DFT results

According to HSEsol, LaMg₂Sr (P4/mmm) (remark: doubtful) has a Fermi velocity averaged over the Fermi surface of 3.358 10⁵ m/s. At the PBEsol level, Nd₂PSb (P4/mmm) (remark: not the ground state) shows a Fermi velocity averaged over the Fermi surface of 0.481 10⁵ m/s, a spin polarisation near the Fermi level of 93.28 % and a maximum local spin moment of 3.083 μ_B. At the HSE06 level, Ag₃Pt (Pm-3m) shows a Fermi velocity averaged over the Fermi surface of 10.44 10⁵ m/s. According to WC, Ag₂SbTe (P-6m2) (remark: doubtful) has a Fermi velocity averaged over the Fermi surface of 7.975 10⁵ m/s. According to r2SCAN, CuAgZn (I4mm) (remark: doubtful) has a Fermi velocity averaged over the Fermi surface of 12.56 10⁵ m/s. At the HSE06 level, TiWTa₂ (Fm-3m) (with the lattice vectors of Ta₂WRu) (remark: doubtful) shows a Fermi velocity averaged over the Fermi surface of 5.701 10⁵ m/s. At the r2SCAN+rVV10 level, IrPdHf₂ (Fm-3m) (with the lattice vectors of Hf₂MnIr) (remark: doubtful) shows a Fermi velocity averaged over the Fermi surface of 5.395 10⁵ m/s. According to OFR2, Al₂In (R-3m) (remark: doubtful) has a Fermi velocity averaged over the Fermi surface of 10.64 10⁵ m/s. According to optPBE-vdW, Li₂PtCa (P4/mmm) (with the lattice vectors of CaPtAu₂) (remark: doubtful) has a Fermi velocity averaged over the Fermi surface of 4.997 10⁵ m/s. At the HSE06 level, Sc2RuIr (P4/mmm) (on the lattice of Sc2RuNi) shows a Fermi velocity averaged over the Fermi surface of 8.769 10⁵ m/s. At the HSE12 level, Pd₂TiCa (P4/mmm) (with the lattice vectors of CaTiNi₂) (remark: doubtful) shows a Fermi velocity averaged over the Fermi surface of 4.675 10⁵ m/s. According to WC, RhMoHfTa (P4mm) (with the lattice vectors of TaNbMoRh) (remark: doubtful) has a Fermi velocity averaged over the Fermi surface of 3.188 10⁵ m/s. At the PBEsol level, LaIn2Al (P4/mmm) (remark: doubtful) shows a Fermi velocity averaged over the Fermi surface of 6.028 10⁵ m/s. According to LDA, TiZrZn2 (Fm-3m) (remark: doubtful) has a Fermi velocity averaged over the Fermi surface of 2.743 10⁵ m/s. According to TM, CuYP₂ (I-4m2) (remark: doubtful) has a Fermi velocity averaged over the Fermi surface of 4.670 10⁵ m/s. According to BEEF-vdW, ZnMoNb₂ (P4/mmm) (remark: doubtful) has a Fermi velocity averaged over the Fermi surface of 3.866 10⁵ m/s.